Simulation summary

Crystal & Symmetry & Case & Functional & Remark & Result & experimental value \\
\hline
wurtzite zinc(II) selenide(101̄0) slab & No. 186 & 3.5 Å film & HSE06+D3(BJ) & - & theoretical band gap 3.28 eV & bulk ZnSe (wurtzite, P63mc): band gap 2.8 eV (0 K, direct) \\
NbP & I41md & (110) surface, 3.5 Å film & PBEsol & - & work function 4.35 eV & - \\
triclinic ordered Ga₀.₈Al₀.₂As₀.₁P₀.₃Sb₀.₆ & No. 1 & - & PBE+D3 & doubtful: it includes the strain energy of another functional's geometry & energy of mixing from Ga4AlAs2Sb3 and Ga4AlP2Sb3 in the Cm structure -1.531 meV/atom & - \\
delafossite copper indium oxide(101̄0) slab & - & 4.8 Å film & PBEsol & - & work function 5.43 eV & - \\